Crystal, Symmetry, System, Method, Remark, Result
w-aluminum nitride, -, "S_{N}-Ga_{Al}, q = 0, S = 1/2, approximate Cs symmetry", DD-PBE0 on HSE06 geometries, -, N↑ − N↓ summed over all Al atoms 0.28 electrons; N↑ − N↓ summed over all Ga atoms 0.29 electrons; N↑ − N↓ summed over all N atoms 0.43 electrons; N↑ − N↓ summed over all S atoms 0.00 electrons
alpha-aluminum oxide, "R-3c, #167", "La_{Al}-Cl_{O}, charge state 0, total spin 1/2, approximate point group C1", hybrid DFT (HSE06), this charge is never the stable one, N↑ − N↓ summed over all Al atoms 0.28 electrons; N↑ − N↓ summed over all Cl atoms 0.05 electrons; N↑ − N↓ summed over all La atoms 0.30 electrons; N↑ − N↓ summed over all O atoms 0.36 electrons
monoclinic hafnia, -, "Al_{Hf}-Al_{Hf}, charge state -1, total spin 1/2, approximate point group C1", r2SCAN on HSE06 geometries, this charge is never the stable one, N↑ − N↓ summed over all Al atoms -0.01 electrons; N↑ − N↓ summed over all Hf atoms -0.01 electrons; N↑ − N↓ summed over all O atoms 1.02 electrons